First-principles data

With r2SCAN+rVV10, we obtain for La5Sn3O in P63/mcm an E_f of -1.42 eV per atom.